Calculated properties

[DFT-HSE06] Pd2FeAu [P4/mmm] (remark: doubtful: it relaxed to a cell whose proportions differ from the given one's by over 8%; without LO-TO splitting): highest-frequency Γ mode without LO–TO splitting = 241 cm-1
[DFT-HSE06] ZrMoC2 [R3m]: density of states within about 0.2 eV of the Fermi energy = 0.052 states/eV per atom
[DFT-PBEsol] Ta2Nb3WC4 [Pm]: ρ = 11.69 g/cc, ⟨dNN⟩ = 2.161 Å, a-axis length = 5.386 Å, b-axis length = 3.107 Å, c-axis lattice parameter = 7.625 Å, conventional unit cell angle β = 103.7 degrees
[HISS] VRu [Cmmm]: density of states within about 0.2 eV of the Fermi energy = 0.699 states/eV per atom, Fermi-surface average of vF = 3.778 10⁵ m/s